Simulation summary

Within DFT-PBEsol, Ca2(PF6)2ClF [P-1] is found to have an energy of Ce³⁺'s relaxed 5d level of 4.29 eV.